DFT results

r2SCAN+D3(BJ)-ATM gives ordered Zr0.75Ti0.25SSe (space group Cm) (remark: doubtful) an electron effective mass m* of 0.81 m_0. SevenNet-0 (machine-learned potential) predicts that a Hf4NiSn(101) slab (space group P4/mcc) (8.4 Å slab) has a surface energy γ of 1.40 J m⁻². r²SCAN gives a Tl2Cu2HfS4(010) slab (space group C2/m) (5.6 Å slab) a nearest-neighbor distance averaged over all atoms of 2.407 angstrom, a slab thickness between the outermost nuclei of 6.388 angstrom and a shortest interatomic distance of 2.204 angstrom. r2SCAN+SOC gives an IrPd5(11-20) slab (space group P-6m2) (4.1 Å slab) a density of states N(E) averaged over approximately E_F ± 0.2 eV of 1.712 states/eV per atom. PET-MAD-S 1.6 (machine-learned potential) predicts that FrCs3CuBr3 (space group Amm2) has a cell volume per atom of 49.1 A^3/atom. HSE gives a titanium monosilicide(010) slab (space group Cmcm) (18.6 Å slab) a calculated energy gap of 0.00 eV. As measured, bulk TiSi (Pnma) has a band gap of 0 eV (metallic, no gap). HSE gives a substitutional selenium impurity at the phosphorus site (Se_P) (site 2 of 3) in La2Pd3AuP4 (space group C222) (1 of 12 replaced) a density of states N(E) averaged over approximately E_F ± 0.4 eV of 0.296 states/eV per atom. HISS predicts that a neutral tin-on-zinc antisite (Sn_Zn) in a sheet of SnZnSeTe (periodic cell with 36 atoms) (remark: doubtful) has a CBM depth below vacuum of 4.58 eV. r2SCAN+D3(BJ)-ATM gives a strontium metasilicate(010) slab (space group Pna21) (22.5 Å slab) a surface energy γ of 0.70 J m⁻². r²SCAN predicts that the (0001) surface of Fe3Ir (space group R-3m) (4.3 Å film) has a calculated energy gap of 0.00 eV. GGA-PBEsol gives a substitutional manganese impurity at the titanium site (Mn_Ti) in TiNi2ZnAl4 (space group C2/m) (1 of 4 replaced) a density of states N(E) averaged over approximately E_F ± 0.4 eV of 0.412 states/eV per atom, a spin polarisation of the electronic states near the Fermi level of 6.13 %, a net spin magnetisation per cell of 1.393 μB and a maximum site-projected spin moment of 2.155 μB. rVV10 predicts that a TiVN(100) slab (space group P4/nmm) (7.5 Å slab) has a work function of 3.79 eV. GGA-PBEsol gives a neutral antimony-on-titanium antisite (Sb_Ti) in Zr3Ti3NiSb2 (space group P31m) (27-atom supercell, referenced to the pure elements) a formation enthalpy of 0.07 eV. HSE predicts that a neutral helium interstitial (He_i) in NiCu3 (space group C2/m) (periodic cell with 32 atoms) has a density of states N(E) averaged over approximately E_F ± 0.4 eV of 0.243 states/eV per atom. sX-LDA predicts that the (101) surface of Rb2OsO4 (space group I-42m) (15.2 Å film) has a valence band maximum below the vacuum level of 4.88 eV. vdW-DF-cx predicts that a substitutional magnesium impurity at the indium site (Mg_In) in ordered In0.25Ga0.75 (space group P4mm) (1 of 8 replaced) (remark: doubtful) has a density of states N(E) averaged over approximately E_F ± 0.4 eV of 0.383 states/eV per atom. r²SCAN predicts that HfIr6Ga5 (space group Immm) has a density of states N(E) averaged over approximately E_F ± 0.4 eV of 0.273 states/eV per atom. r2SCAN+SOC gives BaNiAuP (space group P4/nmm) a density of states N(E) averaged over approximately E_F ± 0.2 eV of 0.631 states/eV per atom. r²SCAN gives a substitutional molybdenum impurity at the palladium site (Mo_Pd) in L12 PdCu3 (space group Pm-3m) (with 25% molybdenum) an a-axis lattice constant of 3.684 angstrom, an average bond length at the dopant site (12 nearest neighbors) of 2.590 angstrom and an atomic volume change ΔΩ/Ω_0 of 0.996 %. HSE gives an Y6Al2N(111) slab (space group Fm-3m) (16.4 Å slab) a density of states N(E) averaged over approximately E_F ± 0.2 eV of 0.705 states/eV per atom. r²SCAN gives a freestanding sheet of PtSnMoS6 (space group P312) (thickness of 2 layers) a calculated smallest direct gap of 0.328 eV. HSE gives a neutral vacant nickel site (Va_Ni) (next to 4 Fe, 2 Ni, 2 Pd and 4 Pt) in Fe3Pt4PdNi4 (space group Pm) (24-atom supercell, referenced to the pure elements) (remark: doubtful: it includes the strain energy of another functional's geometry) a formation enthalpy of 1.61 eV. GGA-PBEsol gives NiCuAl3 (space group R3m) a density of states N(E) averaged over approximately E_F ± 0.2 eV of 0.388 states/eV per atom, a Voigt–Reuss–Hill shear modulus of 58.03 GPa, a Hill-averaged Young's modulus of 150.2 GPa, an elastic stiffness constant C11 of 179.1 GPa, an elastic stiffness constant C12 of 96.94 GPa and an elastic stiffness constant C13 of 66.97 GPa. HSE gives Li substituting for Ag in trigonal silver fulminate (AgNCO) (space group R-3) (1 in 6) a calculated widest DOS gap near the Fermi level E_F of 4.303 eV and a calculated energy gap between occupied and unoccupied states of 4.303 eV. HSE03 predicts that a substitutional magnesium impurity at the zirconium site (Mg_Zr) (7-fold site) in Zr5Te4 (space group I4/m) (1 of 15 replaced) has a density of states N(E) averaged over approximately E_F ± 0.4 eV of 0.555 states/eV per atom. GGA-PBEsol gives a substitutional cobalt impurity at the aluminum site (Co_Al) in MoAl12 (space group Im-3) (with 8.33% cobalt) a density of states N(E) averaged over approximately E_F ± 0.4 eV of 0.486 states/eV per atom. PBEsol+SOC gives gadolinium niobate (space group C2/c) (remark: doubtful) a maximum site-projected spin moment of 6.742 μB and a maximum on-site orbital magnetic moment (absolute value) of 0.015 μB. HSE12s predicts that indium phosphide (space group P42/mnm) has a calculated smallest direct gap of 1.557 eV. When InP (F-43m) is measured, the band gap is 1.41 eV (direct). r2SCAN+rVV10 gives a VNiGe(110) slab (space group Pnma) (9.3 Å slab) a surface energy γ of 2.43 J m⁻². r²SCAN gives Ge substituting for Ga (site 2 of 5) in In3Ga5P7As (space group Cm) (1 in 10) an a-axis lattice constant of 27.03 angstrom, a unit-cell parameter b of 3.998 angstrom, a c of 6.937 angstrom, an average bond length at the dopant site (4 nearest neighbors) of 2.443 angstrom and an atomic volume change ΔΩ/Ω_0 of 0.496 %. MS1 gives the (0001) surface of Ba3RuN3 (space group P63/m) (10.9 Å film) a valence band maximum below the vacuum level of 2.22 eV. HSE predicts that a Heusler ZrNi2Sn(110) slab (8.8 Å slab) has a calculated energy gap of 0.00 eV. Experiment gives bulk ZrNi2Sn (Heusler, Fm-3m) a band gap of 0 eV (a metal, no gap).